Simulation summary

When the monoclinic Ca2Ti2SnO8 (110) surface (C2/m, #12) (15.8 Å slab) is calculated with r²SCAN, the conduction band minimum below the vacuum level is 3.0 eV.
When the orthorhombic YWN3 (100) surface (Ama2, #40) (7.5 Å slab) is calculated with TM, the conduction band minimum below the vacuum level is 2.3 eV.
We ran PBEsol on the (100) surface of YCuO3 (Pnma) (12.4 Å film) and found that its conduction band minimum below the vacuum level is 5.7 eV.
When the orthorhombic SiGe (100) surface (Fmmm, #69) (film thickness: 13.7 Å, termination: H) is calculated with PBEsol, the conduction band minimum below the vacuum level is 3.9 eV.